{"compound": "amorphous MoO3 surface bearing 4.1 OH groups per square nanometer, a model of the native oxide on Mo metal", "system": "inhibitor layer of aniline (bound by aniline + OH* → C6H6N* + H2O), 1.46 nm² cell", "method": "rev-vdW-DF2//r2SCAN+rVV10", "remark": "r2SCAN+rVV10 missed its lab check on layers' densities and losses; one patch of a glass that a learned potential made; this layer may not form", "maximum coverage before sites run out or added molecules gain over 0.5 eV less than the first [molecules per nm²]": 2.7}
{"compound": "clean Cu(111) surface", "system": "inhibitor layer of HCOOH (bound by HCOOH → CHO2* + ½ H2), 1.48 nm² cell", "method": "optB88-vdW//r2SCAN+rVV10", "remark": "r2SCAN+rVV10 missed its lab check on layers' densities and losses", "maximum coverage before sites run out or added molecules gain over 0.5 eV less than the first [molecules per nm²]": 6.7}
{"compound": "W(110), with half a layer of O in threefold hollows (2×1)", "system": "inhibitor layer of (dimethylamino)trimethylsilane (bound by SiMe3(NMe2) → SiC3H9* + C2H6N*), 1.70 nm² cell", "method": "r2SCAN+rVV10", "remark": "this method missed its lab check on layers' densities and losses; sensitive to the site", "maximum coverage before sites run out or added molecules gain over 0.8 eV less than the first [molecules per nm²]": 1.2}
{"compound": "a-Al2O3 with a surface OH coverage of 7.2 per nm²", "system": "inhibitor layer of trichloro(propyl)silane (bound by Si(nPr)Cl3 + H* → SiC3H7Cl2* + HCl), 1.11 nm² cell", "method": "ωB97M-V//r2SCAN+rVV10", "remark": "r2SCAN+rVV10 missed its lab check on layers' densities and losses; one patch of a glass that a learned potential made; the slab has a lower form", "maximum coverage before sites run out or added molecules gain over 0.8 eV less than the first [molecules per nm²]": 2.7}
{"compound": "a-HfO2 with a surface OH coverage of 6.7 per nm²", "system": "inhibitor layer of imidazole (bound by imidazole + OH* → C3H3N2* + H2O), 1.19 nm² cell", "method": "optB88-vdW//r2SCAN+rVV10", "remark": "r2SCAN+rVV10 missed its lab check on layers' densities and losses; one patch of a glass that a learned potential made; the full layer is unfavourable at 200 °C and 100 Pa", "maximum coverage before sites run out or added molecules gain over 0.5 eV less than the first [molecules per nm²]": 3.3}
{"compound": "clean (100)-oriented TiN surface", "system": "inhibitor layer of aniline (bound by aniline → C6H6N* + ½ H2), 1.78 nm² cell", "method": "rev-vdW-DF2//r2SCAN+rVV10", "remark": "r2SCAN+rVV10 missed its lab check on layers' densities and losses; its electronic state is in doubt", "maximum coverage before sites run out or added molecules gain over 0.7 eV less than the first [molecules per nm²]": 4.5}
{"compound": "α-cristobalite SiO2(101) with 4.9 Cl per nm²", "system": "inhibitor layer of aniline (bound by aniline + Cl* → C6H6N* + HCl), 1.63 nm² cell", "method": "HSE06-D3(BJ)//r2SCAN+rVV10", "remark": "r2SCAN+rVV10 missed its lab check on layers' densities and losses; this layer may not form", "maximum coverage before sites run out or added molecules gain over 0.5 eV less than the first [molecules per nm²]": 4.9}
{"compound": "β-Si3N4(0001) with 6.0 OH/nm² and 6.0 NH/nm²", "system": "inhibitor layer of butanal (bound by butanal + H* → C4H9O*), 1.50 nm² cell", "method": "ωB97M-V//r2SCAN+rVV10", "remark": "r2SCAN+rVV10 missed its lab check on layers' densities and losses; the slab has a lower form; this layer may not form", "maximum coverage before sites run out or added molecules gain over 0.5 eV less than the first [molecules per nm²]": 6.0}